Computed values

With r²SCAN+rVV10 on r²SCAN geometries, we obtain for interstitially incorporated Al in amorphous Si₄O₅N₂ (q = 0, mean over supercells) (remark: not checked against measurements; a learned potential made the glass; charge or spin leaves the guest in some cells; a lower path may be missing) a migration barrier over 10 Å from the lowest-energy site of 3.68 eV.

Calculations on Cu_i in CDO (SiCOH), CH3/Si = 2/3 (q = 0, mean over supercells) with PBEsol on r²SCAN geometries (remark: not checked against measurements; the glass is a bond-switching model; charge or spin leaves the guest in some cells; a lower path may be missing) yield a migration barrier over 10 Å from the lowest-energy site of 1.27 eV.

With HSE06 on r²SCAN geometries, we obtain for a-SiO₂ (1 OH : 6 Si) with a single Ru interstitial (q = +1, mean over supercells) (remark: not checked against measurements; the glass is a bond-switching model; an electronic state is unsure) a migration barrier over 10 Å from the lowest-energy site of 1.31 eV.

With r²SCAN+rVV10 on r²SCAN geometries, we obtain for an extra Ru atom in amorphous silicon oxycarbide with 9% C and no H (charge 0, mean over cells) (remark: not checked against measurements; the glass is a bond-switching model; an electronic state is unsure; a saddle is unconfirmed) a migration barrier over 10 Å from the lowest-energy site of 3.00 eV.

Calculations on interstitially incorporated Cu in amorphous CaMgSi₂O₆ (q = 0, mean over supercells) with DD-PBE0 on r²SCAN geometries (remark: not checked against measurements; a learned potential made the glass) yield a migration barrier over 10 Å from the lowest-energy site of 1.45 eV.

Calculations on interstitially incorporated Cu in amorphous HfO₂ (q = +1, mean over supercells) with PBEsol on r²SCAN geometries (remark: not checked against measurements; a learned potential made the glass; a lower path may be missing) yield a migration barrier over 10 Å from the lowest-energy site of 2.04 eV.

With PBEsol on r²SCAN geometries, we obtain for interstitially incorporated Mo in amorphous Ta₂O₅ (q = 0, mean over supercells) (remark: not checked against measurements; a learned potential made the glass; charge or spin leaves the guest in some cells; a saddle is unconfirmed; an electronic state is unsure) a migration barrier over 10 Å from the lowest-energy site of 2.19 eV.

With DFT (r2SCAN), we obtain for an extra Zn atom in organosilicate glass (SiCOH) with one methyl group to three Si (charge 0, mean over cells) (remark: not checked against measurements; the glass is a bond-switching model) a migration barrier over 10 Å from the lowest-energy site of 0.61 eV.

With DD-PBE0 on r²SCAN geometries, we obtain for an Cu atom added to borophosphosilicate glass (3 B : 2 P : 14 Si) (q = 0, mean over supercells) (remark: not checked against measurements; the glass is a bond-switching model) a migration barrier over 10 Å from the lowest-energy site of 1.37 eV.

With r²SCAN+rVV10 on r²SCAN geometries, we obtain for an interstitial Mo atom in organosilicate glass (SiCOH) with CH3:Si = 1:1 (q = 0, mean over supercells) (remark: not checked against measurements; the glass is a bond-switching model; charge or spin leaves the guest in some cells; an electronic state is unsure; a lower path may be missing) a migration barrier over 10 Å from the lowest-energy site of 2.88 eV.

Calculations on interstitially incorporated Na in amorphous SiO₂ (q = +1, mean over supercells) with PBEsol on r²SCAN geometries (remark: the same calculation in r2SCAN missed its lab check; a learned potential made the glass) yield a migration barrier over 10 Å from the lowest-energy site of 0.42 eV.

With DD-PBE0 on r²SCAN geometries, we obtain for an extra Cu atom in amorphous TiO2 (charge +1, mean over cells) (remark: not checked against measurements; a learned potential made the glass) a migration barrier over 10 Å from the lowest-energy site of 1.17 eV.

Calculations on an extra Ni atom in organosilicate glass (SiCOH) with two methyl groups to three Si (charge +1, mean over cells) with HSE06 on r²SCAN geometries (remark: not checked against measurements; the glass is a bond-switching model) yield a migration barrier over 10 Å from the lowest-energy site of 0.94 eV.

With PBEsol on r²SCAN geometries, we obtain for an interstitial Li in p-OSG (SiCOH), CH3/Si = 2/3 (q = +1, mean over supercells) (remark: not checked against measurements; the glass is a bond-switching model) a migration barrier over 10 Å from the lowest-energy site of 0.69 eV.

With DD-PBE0 on r²SCAN geometries, we obtain for interstitially incorporated Ni in amorphous SiO₂ (q = 0, mean over supercells) (remark: not checked against measurements; a learned potential made the glass; an electronic state is unsure) a migration barrier over 10 Å from the lowest-energy site of 1.29 eV.

Calculations on an extra Cu atom in PSG with P:Si = 1:8 (q = 0, mean over supercells) with DFT (r2SCAN) (remark: not checked against measurements; the glass is a bond-switching model) yield a migration barrier over 10 Å from the lowest-energy site of 1.24 eV.

With PBEsol on r²SCAN geometries, we obtain for an extra lithium atom in amorphous hydrogenated silicon carbide (a-SiC:H) with H content of 42% (q = +1, mean over supercells) (remark: not checked against measurements; the glass is a bond-switching model) a migration barrier over 10 Å from the lowest-energy site of 0.56 eV.

Calculations on a single Ru impurity atom in a borosilicate glass of composition four B to 15 Si (q = +1, mean over supercells) with PBEsol on r²SCAN geometries (remark: not checked against measurements; the glass is a bond-switching model) yield a migration barrier over 10 Å from the lowest-energy site of 0.44 eV.

With DFT (r2SCAN), we obtain for an interstitial molybdenum impurity in amorphous hydrogenated silicon-rich nitride (SiN:H, 13% H) (q = +1, mean over supercells) (remark: not checked against measurements; the glass is a bond-switching model; an electronic state is unsure) a migration barrier over 10 Å from the lowest-energy site of 3.22 eV.

Calculations on interstitially incorporated Co in amorphous Si₃N₄ (q = 0, mean over supercells) with r²SCAN+rVV10 on r²SCAN geometries (remark: not checked against measurements; a learned potential made the glass; charge or spin leaves the guest in some cells; the guest binds to a flaw of the glass in some cells; an electronic state is unsure; a lower path may be missing) yield a migration barrier over 10 Å from the lowest-energy site of 2.68 eV.

Calculations on interstitially incorporated Ru in amorphous InGaZnO₄ (q = +4, mean over supercells) with HSE06 on r²SCAN geometries (remark: not checked against measurements; a learned potential made the glass; an electronic state is unsure; a lower path may be missing) yield a migration barrier over 10 Å from the lowest-energy site of 4.93 eV.

With DFT (r2SCAN), we obtain for an interstitial Mo atom in organosilicate glass (SiCOH) with one methyl per three Si atoms (q = +1, mean over supercells) (remark: not checked against measurements; the glass is a bond-switching model) a migration barrier over 10 Å from the lowest-energy site of 0.73 eV.

Calculations on interstitially incorporated Cu in amorphous GeO₂ (q = +1, mean over supercells) with HSE06 on r²SCAN geometries (remark: not checked against measurements; a learned potential made the glass) yield a migration barrier over 10 Å from the lowest-energy site of 0.73 eV.

With DD-PBE0 on r²SCAN geometries, we obtain for an interstitial Zn atom in amorphous hydrogenated silicon carbonitride, a-SiCN:H, containing 21 at.% H (q = 0, mean over supercells) (remark: not checked against measurements; the glass is a bond-switching model; the guest binds to a flaw of the glass in some cells; may be too low, as a lower state was found; an electronic state is unsure; a lower path may be missing) a migration barrier over 10 Å from the lowest-energy site of 3.24 eV.